Relaxed structures from a DFT study of a Si vacancy near the interface of Si3N4 on Si(001)

They can include metastable forms and reference structures, such as a clean host or a free molecule. Learned potentials proposed many of the starting structures, and made any amorphous part.

A periodic cell (H18N72Si162, charge -2), relaxed in r2SCAN:
252
Lattice="11.5491 0 0 0 11.5491 0 0.5542 0.4135 28.1478" pbc="T T T"
H 7.24 2.57 0.004
N 6.896 3.537 0.044
N 11.418 5.032 0.098
Si 6.589 8.955 0.075
N 6.575 10.643 0.124
H 0.174 5.966 0.345
N 4.092 3.944 0.484
N 4.191 0.222 0.585
Si 9.733 0.456 0.824
Si 9.939 4.566 0.997
Si 9.741 8.469 0.991
Si 2.526 3.471 1.167
Si 5.697 3.812 1.256
Si 2.578 11.526 1.258
Si 2.862 7.744 1.357
Si 5.684 11.424 1.435
Si 5.258 7.844 1.591
Si 9.986 2.374 2.239
Si 2.169 5.681 2.367
Si 9.793 6.398 2.397
Si 9.666 10.204 2.508
Si 6.05 1.915 2.62
Si 5.952 5.834 2.572
Si 2.199 9.653 2.606
Si 2.305 1.816 2.721
Si 5.783 9.695 2.971
Si 0.215 6.072 3.71
Si 8.094 2.131 3.805
Si 0.231 2.165 3.787
Si 0.135 9.899 3.802
Si 4.009 5.79 3.917
Si 7.944 6.114 3.874
Si 7.892 9.86 4.027
Si 4.185 1.932 4.08
Si 3.888 9.748 4.242
Si 0.191 4.123 5.112
Si 7.947 4.09 5.137
Si 0.192 0.263 5.206
Si 0.2 7.925 5.166
Si 4.059 3.935 5.319
Si 8.042 0.226 5.377
Si 4.017 7.72 5.352
Si 8.019 7.965 5.41
Si 4.067 0.127 5.526
Si 9.833 4.08 6.525
Si 2.063 4.043 6.573
Si 6.03 4.039 6.58
Si 2.064 7.88 6.607
Si 6.001 7.875 6.639
Si 2.046 0.198 6.669
Si 6.073 0.164 6.729
Si 10.018 8.02 6.797
Si 10.002 11.617 6.805
Si 9.818 2.166 7.896
Si 9.827 5.966 7.936
Si 5.976 2.146 7.992
Si 2.008 2.15 7.978
Si 5.973 5.946 7.971
Si 2.03 5.956 7.955
Si 1.785 9.786 7.957
Si 6.017 9.757 8.058
Si 10.82 9.828 8.572
Si 3.883 9.771 9.237
Si 3.979 2.149 9.279
Si 7.912 2.138 9.317
Si 3.987 5.965 9.273
Si 7.89 5.97 9.321
Si 8.07 9.738 9.327
Si 11.651 2.154 9.357
Si 11.691 5.941 9.356
Si 11.491 11.578 10.356
Si 11.55 7.971 10.531
Si 3.92 0.16 10.556
Si 7.815 0.157 10.595
Si 3.968 4.07 10.661
Si 7.861 4.068 10.7
Si 11.694 4.064 10.733
Si 3.925 7.869 10.668
Si 7.816 7.853 10.74
Si 1.914 11.676 11.783
Si 5.861 0.218 11.888
Si 9.742 11.669 11.92
Si 5.884 4.082 12.023
Si 1.952 7.857 11.984
Si 2.075 4.066 12.077
Si 9.771 4.068 12.083
Si 5.843 7.83 12.066
Si 9.761 7.764 12.065
Si 9.765 2.043 13.241
Si 5.917 9.867 13.249
Si 2.053 2.036 13.25
Si 5.822 2.116 13.285
Si 9.747 9.747 13.307
Si 1.994 9.845 13.251
Si 5.824 5.918 13.533
Si 2.066 5.959 13.526
Si 9.755 5.921 13.575
Si 7.804 2.01 14.5
Si 3.97 10.017 14.519
Si 11.684 2.012 14.568
Si 7.818 9.737 14.641
Si 3.941 2.162 14.727
Si 11.655 9.772 14.677
Si 7.76 5.842 14.896
Si 11.72 5.917 14.957
Si 3.954 5.931 15.058
Si 4.068 8.219 15.934
Si 7.812 11.712 15.903
Si 11.609 11.712 15.998
Si 3.969 0.269 16.091
Si 7.833 3.735 16.055
Si 11.695 3.784 16.074
Si 7.731 7.867 16.12
Si 11.802 7.973 16.22
Si 3.943 3.787 16.517
H 9.577 9.784 17.142
Si 9.651 0.671 17.265
Si 9.772 3.148 17.258
Si 9.704 8.292 17.29
Si 5.864 8.527 17.427
Si 2.322 8.668 17.379
Si 5.989 11.695 17.363
Si 1.96 11.777 17.379
Si 6.142 3.208 17.618
Si 1.787 3.303 17.711
N 6.023 10.126 18.162
N 2.089 10.239 18.253
N 6.249 1.539 18.447
N 1.605 1.63 18.472
N 2.746 7.431 18.547
H 6.345 6.65 18.743
N 5.629 7.372 18.714
N 9.796 3.987 18.862
N 6.637 4.324 18.933
N 1.327 4.519 18.936
H 11.561 7.18 18.916
H 6.767 10.085 18.869
N 4.008 5.096 19.434
Si 4.161 6.83 19.393
N 11.118 9.884 19.439
Si 9.913 11.151 19.385
Si 1.338 7.331 19.544
Si 9.808 8.705 19.598
Si 8.217 4.058 19.656
Si 11.323 4.236 19.747
Si 1.233 10.144 19.785
Si 0.774 1.359 20.038
N 8.737 10.07 20.118
N 10.661 0.859 20.22
Si 6.409 1.679 20.201
Si 5.364 4.298 20.177
Si 2.462 4.889 20.259
H 10.042 1.644 20.393
N 7.823 2.61 20.604
N 1.62 8.731 20.558
N 5.105 2.703 20.701
N 0.503 2.916 20.653
N 1.739 6.329 20.82
N 1.588 11.531 20.806
H 4.012 10.249 20.87
N 9.299 7.755 20.984
H 6.139 8.672 21.031
N 8.393 5.038 21.076
N 4.153 7.172 21.176
N 10.951 5.058 21.262
N 5.997 0.559 21.502
Si 2.576 7.723 21.529
H 6.519 5.79 21.591
Si 8.357 9.213 21.598
N 5.78 5.101 21.655
Si 9.595 6.143 21.674
N 6.628 9.213 21.743
N 3.09 4.376 21.813
N 3.995 10.394 21.882
Si 11.257 3.481 22.04
Si 8.307 3.576 21.982
Si 4.895 1.793 22.156
Si 4.287 5.705 22.207
Si 2.657 11.472 22.224
Si 5.709 10.571 22.293
N 3.179 1.573 22.365
N 9.793 2.765 22.372
H 11.61 8.75 22.481
Si 2.516 3.107 22.838
H 11.047 11.557 22.807
N 11.324 7.966 23.056
N 2.425 8.075 23.119
N 0.831 3.045 23.219
N 8.98 9.536 23.228
N 9.299 6.412 23.412
N 8.006 3.803 23.699
N 5.455 2.029 23.815
Si 9.832 8.081 23.832
N 2.111 10.837 23.806
N 10.91 11.518 23.817
N 8.239 0.939 23.856
Si 9.121 2.411 23.899
N 4.233 5.942 23.916
Si 1.12 7.429 23.944
N 6.066 10.821 24.003
N 1.373 5.786 24.111
H 4.455 7.922 24.241
Si 9.245 11.075 24.181
Si 2.685 9.247 24.319
Si 6.605 0.878 24.447
N 3.099 3.525 24.377
Si 8.404 5.32 24.476
H 0.615 5.276 24.556
N 4.32 8.823 24.691
Si 12.006 2.744 24.847
Si 2.845 5.199 24.759
Si 0.819 11.539 24.784
N 7.057 6.297 24.882
Si 5.51 5.638 25.021
N 10.297 2.516 25.064
Si 4.485 2.791 25.074
N 1.423 8.436 25.332
Si 5.579 9.767 25.294
N 1.318 1.486 25.538
N 10.114 8.396 25.555
N 5.259 4.135 25.792
N 11.967 4.076 25.921
N 8.827 10.832 25.854
N 9.131 4.881 26.005
N 6.601 1.008 26.188
N 11.911 10.716 26.158
N 3.951 1.725 26.319
Si 10.32 3.719 26.255
N 7.001 8.838 26.279
Si 11.683 9.038 26.275
Si 6.789 7.077 26.443
Si 8.835 9.221 26.363
N 2.841 5.331 26.498
N 4.766 10.58 26.521
N 5.213 6.517 26.567
Si 5.066 0.63 27.015
Si 2.334 1.714 26.954
H 4.077 10.031 27.019
Si 8.027 11.936 27.038
Si 4.475 5.058 27.087
Si 1.441 4.57 27.181
H 10.256 3.242 27.631
Si 8.615 5.088 27.685
N 7.819 6.585 27.677
Si 12.022 11.078 27.843
N 9.069 1.318 27.899
N 2.099 3.181 27.948
N 11.624 9.247 28.036
N 2.069 11.881 28.004
H 8.394 7.316 28.086
H 3.052 8.345 28.068
N 8.867 9.004 28.07

A periodic cell (H18N72Si162, charge -2), relaxed in r2SCAN:
252
Lattice="11.5491 0 0 0 11.5491 0 0.5542 0.4135 28.1478" pbc="T T T"
H 7.167 2.567 0.058
N 6.83 3.537 0.101
N 11.376 5.027 0.088
Si 6.547 8.95 0.08
N 6.532 10.64 0.14
H 0.121 5.965 0.333
N 4.013 3.937 0.476
N 4.131 0.214 0.575
Si 9.686 0.455 0.82
Si 9.901 4.553 0.993
Si 9.7 8.465 0.989
Si 2.456 3.471 1.171
Si 5.592 3.809 1.28
Si 2.522 11.521 1.256
Si 2.781 7.742 1.357
Si 5.61 11.415 1.439
Si 5.175 7.846 1.578
Si 9.926 2.369 2.238
Si 2.103 5.683 2.384
Si 9.736 6.389 2.389
Si 9.6 10.204 2.5
Si 5.913 1.907 2.648
Si 5.816 5.834 2.584
Si 2.123 9.652 2.609
Si 2.234 1.809 2.724
Si 5.657 9.687 2.973
Si 7.982 2.164 3.747
Si 0.157 6.073 3.718
Si 0.166 2.156 3.796
Si 7.835 6.064 3.796
Si 11.61 9.901 3.808
Si 3.893 5.84 3.992
Si 7.78 9.858 3.967
Si 4.055 1.876 4.162
Si 3.779 9.747 4.281
Si 0.169 4.119 5.114
Si 7.911 4.087 5.134
Si 0.13 0.257 5.225
Si 7.817 0.277 5.248
Si 0.139 7.93 5.174
Si 4.024 3.931 5.318
Si 7.788 7.9 5.265
Si 3.781 7.791 5.51
Si 3.831 11.609 5.667
Si 9.821 4.072 6.526
Si 9.765 7.892 6.54
Si 9.755 0.183 6.582
Si 2.053 4.045 6.569
Si 6.004 4.038 6.576
Si 5.868 7.879 6.639
Si 5.936 0.16 6.719
Si 1.808 8.031 6.871
Si 1.797 11.617 6.923
Si 9.827 2.152 7.911
Si 2.043 5.952 7.941
Si 9.831 5.975 7.928
Si 10.028 9.795 7.92
Si 5.968 2.144 7.985
Si 2.025 2.16 7.967
Si 5.962 5.946 7.965
Si 5.95 9.761 8.058
Si 0.924 9.834 8.609
Si 3.849 9.78 9.239
Si 4.001 2.143 9.296
Si 7.924 2.15 9.302
Si 0.186 5.943 9.343
Si 4.004 5.985 9.286
Si 7.906 5.963 9.297
Si 8.01 9.748 9.273
Si 11.707 2.161 9.358
Si 0.359 11.599 10.38
Si 0.357 7.969 10.517
Si 7.976 0.167 10.569
Si 4.092 11.695 10.569
Si 4.016 4.078 10.658
Si 7.906 4.072 10.694
Si 11.734 4.074 10.732
Si 7.96 7.849 10.705
Si 4.083 7.901 10.673
Si 9.968 11.615 11.811
Si 2.161 0.209 11.897
Si 6.024 0.223 11.887
Si 5.94 4.088 12.021
Si 9.962 7.824 11.963
Si 2.137 4.085 12.082
Si 9.828 4.064 12.074
Si 2.17 7.831 12.059
Si 5.99 7.835 12.06
Si 9.896 2.005 13.175
Si 6.03 9.871 13.246
Si 2.192 2.093 13.316
Si 5.947 2.122 13.285
Si 9.87 9.754 13.277
Si 2.124 9.856 13.277
Si 5.94 5.924 13.529
Si 9.877 5.957 13.514
Si 2.185 5.948 13.567
Si 7.938 1.998 14.471
Si 4.09 10.018 14.537
Si 11.778 2.019 14.563
Si 7.931 9.736 14.624
Si 11.761 9.779 14.671
Si 4.076 2.183 14.757
Si 7.882 5.853 14.867
Si 11.808 5.927 14.952
Si 4.073 5.929 15.078
Si 7.897 11.711 15.888
Si 7.931 3.733 16.029
Si 4.153 8.222 15.95
Si 11.685 11.719 15.991
Si 4.051 0.274 16.102
Si 11.752 3.791 16.07
Si 7.812 7.865 16.11
Si 0.323 7.981 16.216
Si 4.038 3.798 16.537
H 9.641 9.786 17.146
Si 9.723 0.671 17.26
Si 9.837 3.147 17.263
Si 9.772 8.294 17.289
Si 5.942 8.524 17.439
Si 2.387 8.677 17.377
Si 6.069 11.695 17.357
Si 2.025 11.784 17.382
Si 6.215 3.212 17.607
Si 1.842 3.306 17.71
N 6.116 10.128 18.159
N 2.138 10.244 18.253
N 6.32 1.541 18.439
N 1.655 1.636 18.474
N 2.804 7.437 18.544
N 5.69 7.383 18.74
H 6.412 6.669 18.797
N 9.838 3.989 18.865
N 6.684 4.328 18.925
N 1.368 4.517 18.934
H 11.616 7.181 18.89
H 6.86 10.091 18.866
N 4.049 5.105 19.433
Si 4.211 6.839 19.402
N 11.155 9.88 19.441
Si 9.952 11.147 19.379
Si 1.386 7.334 19.528
Si 9.844 8.701 19.602
Si 8.258 4.059 19.655
Si 11.361 4.243 19.75
Si 1.269 10.144 19.779
Si 0.805 1.362 20.034
N 8.771 10.069 20.112
N 10.691 0.86 20.217
Si 6.438 1.679 20.196
Si 5.402 4.298 20.167
Si 2.499 4.893 20.252
H 10.07 1.647 20.368
N 1.66 8.731 20.546
N 7.845 2.614 20.603
N 5.127 2.702 20.683
N 0.522 2.917 20.652
N 1.767 6.33 20.809
N 1.611 11.531 20.801
H 4.012 10.244 20.874
N 9.315 7.754 20.985
H 6.158 8.692 21
N 8.415 5.041 21.075
N 4.178 7.169 21.188
N 10.973 5.06 21.267
N 6.008 0.561 21.497
Si 2.596 7.719 21.53
H 6.539 5.786 21.602
Si 8.371 9.215 21.59
N 5.803 5.093 21.656
Si 9.614 6.143 21.682
N 6.642 9.223 21.724
N 3.108 4.368 21.806
N 4.003 10.394 21.885
Si 11.261 3.476 22.036
Si 8.313 3.583 21.983
Si 4.902 1.796 22.144
Si 4.306 5.694 22.206
Si 2.665 11.471 22.226
Si 5.717 10.572 22.287
N 3.186 1.574 22.353
N 9.795 2.769 22.378
H 11.59 8.758 22.493
Si 2.515 3.103 22.828
H 11.022 11.562 22.805
N 11.306 7.962 23.053
N 2.413 8.076 23.116
N 0.83 3.035 23.214
N 8.972 9.533 23.23
N 9.292 6.404 23.422
N 7.996 3.8 23.695
N 5.445 2.027 23.813
Si 9.816 8.076 23.837
N 2.102 10.839 23.805
N 10.892 11.515 23.816
N 8.224 0.937 23.86
Si 9.109 2.407 23.898
N 4.226 5.934 23.913
Si 1.108 7.426 23.936
N 6.057 10.814 24.001
N 1.361 5.783 24.089
H 4.44 7.92 24.231
Si 9.228 11.072 24.188
Si 2.67 9.246 24.319
Si 6.588 0.874 24.448
N 3.086 3.522 24.37
H 0.602 5.272 24.533
Si 8.386 5.312 24.485
Si 2.828 5.195 24.745
N 4.304 8.816 24.689
Si 11.984 2.747 24.84
Si 0.801 11.539 24.779
N 7.04 6.292 24.89
Si 5.493 5.63 25.027
N 10.278 2.508 25.068
Si 4.465 2.785 25.071
N 1.4 8.435 25.327
Si 5.559 9.762 25.29
N 1.292 1.488 25.534
N 10.088 8.394 25.56
N 5.236 4.128 25.799
N 11.934 4.089 25.901
N 8.798 10.829 25.861
N 9.081 4.851 26.027
N 6.565 0.998 26.19
N 11.888 10.714 26.151
N 3.917 1.724 26.314
Si 10.295 3.708 26.262
N 6.971 8.833 26.282
Si 11.657 9.037 26.272
Si 8.804 9.217 26.367
N 2.807 5.329 26.484
Si 6.76 7.072 26.451
N 4.733 10.575 26.512
N 5.185 6.509 26.57
Si 5.023 0.624 27.01
Si 2.298 1.716 26.951
H 4.048 10.02 27.008
Si 7.986 11.933 27.047
Si 4.433 5.053 27.082
Si 1.404 4.574 27.166
H 10.276 3.234 27.641
Si 8.559 5.067 27.708
N 7.78 6.576 27.694
Si 11.979 11.081 27.837
N 9.022 1.328 27.898
N 2.046 3.182 27.942
N 11.582 9.25 28.032
N 2.022 11.884 27.999
H 8.364 7.302 28.097
H 2.959 8.335 28.07
N 8.825 8.999 28.073

A periodic cell (H18N72Si162, charge -1, net moment 1 μB), relaxed in r2SCAN:
252
Lattice="11.5491 0 0 0 11.5491 0 0.5542 0.4135 28.1478" pbc="T T T"
H 7.202 2.582 0.003
N 6.872 3.553 0.055
N 11.413 5.044 0.095
Si 6.574 8.963 0.061
N 6.566 10.652 0.13
H 0.142 5.996 0.3
N 4.054 3.973 0.485
N 4.171 0.233 0.583
Si 9.726 0.469 0.812
Si 9.937 4.578 0.996
Si 9.73 8.482 0.985
Si 2.495 3.488 1.166
Si 5.657 3.835 1.248
Si 2.56 11.539 1.254
Si 2.828 7.756 1.354
Si 5.662 11.434 1.428
Si 5.224 7.859 1.571
Si 9.978 2.385 2.233
Si 2.14 5.703 2.382
Si 9.789 6.414 2.398
Si 9.648 10.22 2.502
Si 5.995 1.941 2.603
Si 5.917 5.856 2.563
Si 2.175 9.667 2.605
Si 2.277 1.829 2.721
Si 5.738 9.701 2.957
Si 8.044 2.202 3.744
Si 0.195 6.108 3.746
Si 0.211 2.173 3.812
Si 7.919 6.133 3.841
Si 0.112 9.917 3.803
Si 3.982 5.804 3.924
Si 7.848 9.883 3.987
Si 4.146 1.937 4.088
Si 3.856 9.753 4.246
Si 0.187 4.144 5.126
Si 7.936 4.129 5.13
Si 0.168 0.256 5.236
Si 7.894 0.309 5.247
Si 0.195 7.982 5.213
Si 4.05 3.944 5.318
Si 3.973 7.731 5.366
Si 7.96 7.981 5.362
Si 3.987 0.124 5.539
Si 9.826 4.168 6.526
Si 9.801 0.264 6.636
Si 2.064 4.037 6.578
Si 6.024 4.052 6.574
Si 5.974 7.864 6.624
Si 6.011 0.198 6.703
Si 2.045 7.889 6.685
Si 1.994 0.158 6.759
Si 9.938 8.068 6.764
Si 9.785 2.257 7.899
Si 2.006 2.149 7.988
Si 5.959 2.163 7.989
Si 2.057 5.931 7.974
Si 5.984 5.948 7.975
Si 9.852 6.039 7.978
Si 6.014 9.769 7.995
Si 1.998 9.75 8.125
Si 10.006 10.077 8.251
Si 3.979 2.141 9.292
Si 11.634 2.092 9.331
Si 7.89 2.175 9.321
Si 4.017 5.951 9.291
Si 7.905 5.98 9.325
Si 4.035 9.747 9.3
Si 0.188 5.94 9.383
Si 7.924 9.788 9.375
Si 11.471 11.432 10.212
Si 7.806 0.215 10.628
Si 3.952 11.702 10.574
Si 11.706 4.021 10.725
Si 3.986 4.054 10.677
Si 7.873 4.086 10.717
Si 4.024 7.83 10.713
Si 0.252 7.912 10.658
Si 7.91 7.844 10.755
Si 1.904 11.591 11.73
Si 5.866 0.223 11.931
Si 9.779 11.613 11.874
Si 5.902 4.079 12.039
Si 2.09 4.024 12.08
Si 9.796 4.053 12.082
Si 2.102 7.753 12.102
Si 5.936 7.819 12.095
Si 9.883 7.764 12.053
Si 2.065 1.973 13.218
Si 9.809 2.008 13.205
Si 5.853 2.118 13.311
Si 9.783 9.727 13.311
Si 2.035 9.805 13.261
Si 5.953 9.859 13.271
Si 2.144 5.874 13.594
Si 5.88 5.902 13.557
Si 9.805 5.912 13.569
Si 7.851 1.978 14.49
Si 4.002 10.006 14.534
Si 11.711 1.984 14.557
Si 3.954 2.134 14.723
Si 7.856 9.716 14.652
Si 11.691 9.753 14.68
Si 7.817 5.819 14.905
Si 11.759 5.894 14.969
Si 4.015 5.889 15.104
Si 4.091 8.2 15.942
Si 7.846 11.692 15.906
Si 7.872 3.705 16.048
Si 11.635 11.694 15.998
Si 3.997 0.255 16.103
Si 11.718 3.756 16.069
Si 7.761 7.844 16.127
Si 11.826 7.956 16.225
Si 3.976 3.756 16.528
H 9.606 9.77 17.134
Si 9.68 0.653 17.269
Si 9.799 3.124 17.263
Si 9.729 8.279 17.296
Si 5.889 8.509 17.432
Si 2.342 8.659 17.383
Si 6.021 11.678 17.368
Si 1.981 11.767 17.385
Si 6.171 3.18 17.617
Si 1.805 3.288 17.715
N 6.054 10.108 18.16
N 2.103 10.228 18.254
N 6.281 1.519 18.45
N 1.621 1.62 18.474
N 2.762 7.421 18.546
H 6.361 6.634 18.75
N 5.647 7.357 18.717
N 9.812 3.975 18.859
N 6.653 4.308 18.922
N 1.341 4.508 18.93
H 11.577 7.171 18.911
H 6.789 10.067 18.878
N 4.021 5.086 19.427
Si 4.176 6.82 19.394
N 11.129 9.876 19.444
Si 9.926 11.143 19.392
Si 1.352 7.322 19.543
Si 9.819 8.7 19.604
Si 8.232 4.049 19.654
Si 11.335 4.231 19.746
Si 1.245 10.135 19.788
Si 0.784 1.352 20.041
N 8.745 10.066 20.117
N 10.67 0.855 20.224
Si 6.423 1.669 20.205
Si 5.377 4.286 20.168
Si 2.475 4.879 20.255
H 10.051 1.64 20.394
N 7.831 2.606 20.606
N 1.634 8.721 20.555
N 5.112 2.691 20.69
N 0.512 2.911 20.653
N 1.751 6.319 20.817
N 1.596 11.523 20.806
H 4.012 10.236 20.877
N 9.302 7.752 20.986
H 6.136 8.659 21.046
N 8.401 5.036 21.07
N 4.163 7.163 21.176
N 10.958 5.055 21.259
N 6.004 0.555 21.507
Si 2.585 7.712 21.53
N 5.791 5.089 21.647
H 6.529 5.779 21.582
Si 8.359 9.21 21.598
Si 9.601 6.139 21.674
N 6.631 9.211 21.744
N 3.101 4.366 21.809
N 3.999 10.39 21.887
Si 11.259 3.478 22.038
Si 8.308 3.579 21.983
Si 4.897 1.791 22.152
Si 4.299 5.694 22.202
Si 2.661 11.468 22.225
Si 5.712 10.568 22.295
N 3.182 1.569 22.363
N 9.794 2.768 22.376
H 11.606 8.758 22.483
Si 2.516 3.103 22.835
H 11.041 11.563 22.806
N 11.32 7.97 23.053
N 2.426 8.075 23.117
N 0.831 3.041 23.217
N 8.978 9.538 23.23
N 9.3 6.411 23.413
N 8.004 3.807 23.7
N 5.453 2.034 23.814
Si 9.829 8.082 23.831
N 2.109 10.838 23.808
N 10.906 11.523 23.817
N 8.235 0.942 23.858
Si 9.117 2.413 23.901
N 4.235 5.94 23.909
Si 1.117 7.43 23.938
N 6.063 10.823 24.006
N 1.37 5.786 24.094
H 4.453 7.927 24.242
Si 9.241 11.079 24.181
Si 2.681 9.247 24.318
Si 6.6 0.882 24.445
N 3.094 3.526 24.375
H 0.609 5.273 24.529
Si 8.401 5.323 24.477
Si 2.841 5.201 24.745
N 4.315 8.825 24.696
Si 11.997 2.748 24.844
Si 0.816 11.543 24.78
N 7.055 6.302 24.885
Si 5.507 5.642 25.019
N 10.289 2.516 25.07
Si 4.48 2.797 25.072
N 1.417 8.435 25.33
Si 5.57 9.772 25.294
N 1.309 1.491 25.538
N 10.108 8.4 25.557
N 5.25 4.141 25.797
N 11.956 4.085 25.912
N 8.823 10.839 25.859
N 9.119 4.883 26.014
N 6.591 1.011 26.19
N 11.909 10.719 26.154
N 3.941 1.734 26.32
Si 10.313 3.723 26.255
N 6.995 8.845 26.286
Si 11.677 9.041 26.27
Si 6.782 7.082 26.444
Si 8.831 9.228 26.362
N 2.827 5.342 26.486
N 4.76 10.584 26.526
N 5.204 6.526 26.565
Si 5.052 0.637 27.011
Si 2.322 1.726 26.95
H 4.054 10.041 27.007
Si 8.017 11.945 27.037
Si 4.456 5.072 27.078
Si 1.429 4.584 27.167
H 10.262 3.26 27.638
Si 8.6 5.094 27.69
N 7.806 6.593 27.686
Si 12.012 11.086 27.835
N 9.053 1.333 27.902
N 2.08 3.195 27.947
N 11.614 9.257 28.036
N 2.053 11.894 28.005
H 8.387 7.325 28.084
H 3.002 8.35 28.069
N 8.855 9.012 28.073
